InAlO3 (R3c), Ga substituting for Al, 1 in 8 by PET-OMat-S (machine-learned potential) -> substitutional energy 2.96 eV
KLiTa<sub>2</sub>O<sub>6</sub> (potassium lithium tantalum oxide) (R3), Sr substituting for K (Sr<sub>K</sub>), 1-in-4 replacement by SevenNet-0 (machine-learned potential) -> substitutional energy -2.16 eV
kesterite Cu<sub>2</sub>ZnSnS<sub>4</sub>, In substituting for Sn (In<sub>Sn</sub>), 1-in-4 replacement by PBEsol -> substitutional energy -0.25 eV
Cd1 Hg1 S1 Se1 (P3m1), P substituting for Se (P<sub>Se</sub>), 1-in-9 replacement by PBEsol -> substitutional energy 1.79 eV
CdI2-type MgCl<sub>2</sub>, Au substituting for Mg (Au<sub>Mg</sub>), 1-in-9 replacement by PET-OMat-S+D3(BJ) (machine-learned potential) -> substitutional energy 5.74 eV
rock-salt ScS (Fm-3m), N substituting for S (N<sub>S</sub>), 1-in-16 replacement by r2SCAN -> substitutional energy 0.45 eV
Hf5GaSn3 (P63/mcm), Sc substituting for Hf (8-fold site), 1 in 20 by PBE (remark: doubtful: it includes the strain energy of another functional's geometry) -> substitutional energy -0.21 eV
TaMoSe<sub>4</sub> (tantalum molybdenum selenide) (P-6m2), Fe substituting for Ta (Fe<sub>Ta</sub>), 1-in-4 replacement by rev-vdW-DF2 (remark: doubtful) -> substitutional energy 1.13 eV